Computed values

r²SCAN run on MoSi2 (space group I4/mmm), cleavage through a sheet of Al on Si sites in the (001) plane, C11b structure, 2.44 Al per nm² or 1 per 4 primitive cells of the plane, neutral cell, cut between atomic planes 1.33 Å apart, with Si outermost on both sides (remark: not checked against measurements) finished: change in relaxed work of separation per Al atom (bulk-to-surface segregation energy, negative if embrittling) = -0.16 eV, relative shift of the relaxed separation work from the pure-crystal value = -1.3 %, relaxed work of separation W_sep (both surfaces combined) = 4.86 J m⁻²